Calculated properties

An O atom (bonded to 1 In, 1 Ga and 1 Zn; to 1 In, 1 Ga and 2 Zn without the defect; 3.82 Å from the defect) at interstitial H (charge +1; as a hydroxyl; nearest metals Zn at 2.3 Å, Zn at 2.5 Å, In at 2.5 Å, In at 2.6 Å and In at 2.8 Å) in amorphous-phase InGaZnO4 was studied in HSE06 on r2SCAN geometries (remark: such values missed their lab check; a learned potential made the glass), where its quadrupole coupling C_Q of ¹⁷O equals 4.82 MHz.

Within HSE06 on r2SCAN geometries, a Zn atom (bonded to 3 O; 3.53 Å from the defect) at interstitial H (charge -1; as H on metal; nearest metals Zn at 1.7 Å, Zn at 1.7 Å, Zn at 2.9 Å, Ga at 3.0 Å and Zn at 3.3 Å) in a-InGaZnO (In:Ga:Zn = 1:3:6) (remark: such values missed their lab check; a learned potential made the glass; usually not the lowest form at this charge; includes a lasting rearrangement of the glass) is found to have a quadrupole coupling C_Q of ⁶⁷Zn of 57.9 MHz.